Computed values

| compound | case | method | remark | transition level above valence band of amorphous In2O3 (+2/+1) [eV] |
|---|---|---|---|---|
| an O vacancy with added NH near the interface of amorphous HfO2 on amorphous In2O3 | 1.0 Å into the amorphous HfO2 from interface 1 | HISS | one site in one model; a metastable level in HSE06; the passivant doesn't stay bonded at the defect; the same calculation in HSE06 missed its lab check | 1.76 |